DFT results

DFT (r2SCAN) run on V3W2Mo (space group Cmmm) finished: plasma energy = 6.18 eV, rms band velocity at the Fermi level = 4.79 ×10⁵ m/s, interconnect figure of merit ρλ = 6.96 ×10⁻¹⁶ Ω m², lowest free-carrier plasma energy = 5.66 eV, maximum plasma frequency = 6.55 eV, ρ × λ (best axis) = 6.20 ×10⁻¹⁶ Ω m²
DFT (r2SCAN) run on GdPdZn (space group P-62m) finished: V_zz at the Gd nucleus = 1.93 ×10²¹ V/m², Gd quadrupolar asymmetry parameter η_Q = 0.59, unsigned quadrupole coupling constant (QCC) of Gd = 59.2 MHz, frequency of the uppermost Gd NQR line = 31.2 MHz, V_zz at the Zn nucleus = 1.25 ×10²¹ V/m², Zn quadrupolar asymmetry parameter η_Q = 0.98
hybrid DFT (HSE06) run on orthorhombic PtKO2 (space group Cmcm) finished: computed band-gap energy = 1.7 eV
DFT (r2SCAN) run on monoclinic Zn3Pd4Ti2 (space group C2/m) finished: V_zz at the Ti nucleus = 2.26 ×10²¹ V/m², Ti quadrupolar asymmetry parameter η_Q = 0.27, unsigned quadrupole coupling constant (QCC) of Ti = 13.5 MHz, frequency of the uppermost Ti NQR line = 2.87 MHz
r2SCAN shifted to the HSE06 gap run on rhombohedral CdKAsO4 (space group R-3) finished: RI (long-wavelength limit) = 1.67, high-frequency relative permittivity = 2.78, optical constant n at 589 nm = 1.69, long-wavelength birefringence = 0.002, birefringence Δn at 589 nm = 0.002, Abbe number (ν_d) = 40
r2SCAN+rVV10 run on triclinic C8H10FeN4O6S2 (space group P-1) finished: per-atom electron population of the occupied Fe(3d) states = 6.2, occupied Fe 3d band center relative to the valence band maximum = -2.93 eV, per-atom electron population of the occupied C(2p) states = 2.0, occupied C 2p band center relative to the valence band maximum = -7.20 eV, per-atom electron population of the occupied O(2p) states = 4.8, occupied O 2p band center relative to the valence band maximum = -5.96 eV
DFT (r2SCAN) run on RuPd2Al3 (space group P4/mmm) finished: Re(ε) at 633 nm = -5.0, Im(ε) at 633 nm = 15
DFT (r2SCAN) run on tetragonal SnInCa2 (space group P4/mmm) finished: electronic density of states at the Fermi level N(E_F) = 0.45 per eV per atom
hybrid DFT (HSE06) run on orthorhombic Zn3CeAs3 (space group Ama2) finished: computed lowest direct bandgap = 0.78 eV
DFT (r2SCAN) run on rhombohedral ZnCuRhSr (space group R3m) finished: hyperbolic bandwidth = 0.00 eV, average interband ε₂ between 800 and 2500 nm = 20
DFT (r2SCAN) run on monoclinic Sc6SbSe2S3 (space group C2/m) finished: optical absorption per unit volume of a small spherical particle in water between 400 and 700 nm = 25 μm²/μm³, optical absorption per unit volume of a small spherical particle in water between 700 and 1350 nm = 10 μm²/μm³
DFT (r2SCAN) run on orthorhombic PdGeTe (space group Pca21) finished: per-atom electron population of the occupied Pd(4d) states = 9.1, band center ε_4d − E_F of occupied Pd states = -3.60 eV, per-atom electron population of the occupied Ge(4s) states = 1.6, band center ε_4s − E_F of occupied Ge states = -8.03 eV, per-atom electron population of the occupied Ge(4p) states = 2.5, band center ε_4p − E_F of occupied Ge states = -2.99 eV
DFT (r2SCAN) run on tetragonal TaPrNaKO5 (space group P4/nmm) finished: effective mass of conduction electrons within the a–b plane = 0.76 m0, effective electron mass in the c direction = 1.5 m0
DFT (r2SCAN) run on SrAg2Ga2 (space group I4/mmm) (remark: metallic, and in good metals electrons carry most of the heat) finished: Pugh ratio (K/G) = 3.08, longitudinal sound velocity v_L = 3.64 km s⁻¹, transverse acoustic velocity = 1.73 km s⁻¹, average elastic wave velocity v_m = 1.95 km s⁻¹, Debye characteristic temperature = 207 K, lower limit of lattice thermal conductivity = 0.51 W/(m·K)
DFT (r2SCAN) run on Ca2YPtO6 (space group P21/c) finished: electronic density of states at the Fermi level N(E_F) = 0.44 per eV per atom
r2SCAN + spin-orbit coupling run on RbLiZnSe2 (space group I-4m2) finished: energy separation between the VBM and the split-off band = 0.37 eV, valence-band spin splitting = 0.00 meV, energy separation of the spin-split conduction bands = 0.00 meV, spin-splitting parameter α of the conduction band = 0.06 eV Å